First-principles data

| Crystal | Symmetry | Method | Remark | ScS–ScSe mixing energy (P63/mmc endmembers as reference) [meV/atom] |
|---|---|---|---|---|
| Sc6Se5S | P-62m | r2SCAN+rVV10 | doubtful: it includes the strain energy of another functional's geometry | 5.136 |